Computed values

Y₂PtO₅ in C2/m, monoclinic, (601̄)-oriented surface; GGA-PBEsol; surface energy: 1.26 J/m2
tau-MnAl in P4/mmm, (100) surface; r²SCAN; surface energy: 1.91 J/m2